First-principles data

PET-OMAD-S (machine-learned potential) predicts that ZnMg<sub>3</sub>Si<sub>4</sub>N<sub>8</sub> (P1) has a Voigt–Reuss–Hill shear modulus of 103.6 GPa, an E<sub>Hill</sub> of 260.2 GPa, a maximum phonon frequency at Γ (simulation cell) of 932.1 cm^-1, a mixing enthalpy with respect to Pna21 MgSiN<sub>2</sub> and Pna21 ZnSiN<sub>2</sub> of -1.321 meV per atom, a Poisson's ratio ν<sub>H</sub> in the Hill approximation of 0.256 and a longitudinal wave speed c<sub>L</sub> in a polycrystal of 9.414 km/s.
DFT-PBEsol gives Sn<sub>3</sub>Pb<sub>3</sub>S<sub>3</sub>Te<sub>2</sub>Se (Cm) (remark: doubtful) a Voigt–Reuss–Hill shear modulus of 27.32 GPa, an E<sub>Hill</sub> of 68.66 GPa, a Poisson's ratio ν<sub>H</sub> in the Hill approximation of 0.257, a longitudinal wave speed c<sub>L</sub> in a polycrystal of 3.433 km/s, a transverse elastic wave velocity in the polycrystal of 1.964 km/s and a Θ<sub>D</sub> (elastic) of 215.2 K.
MACE-MPA-0 (machine-learned potential) gives MnTiSb2 (P-3m1) a Voigt–Reuss–Hill shear modulus of 36.11 GPa, an E<sub>Hill</sub> of 89.98 GPa, a C<sub>11</sub> of 92.03 GPa, a C<sub>12</sub> of 25.15 GPa, a C<sub>13</sub> of 55.19 GPa and a C<sub>33</sub> of 83.44 GPa.
DFT-PBEsol gives ordered Sr<sub>0.5</sub>Ca<sub>0.5</sub> (Pm-3m) a Voigt–Reuss–Hill shear modulus of 6.27 GPa, an E<sub>Hill</sub> of 16.45 GPa, a C<sub>11</sub> of 16.27 GPa, a C<sub>12</sub> of 13.73 GPa and a C<sub>44</sub> of 15.34 GPa.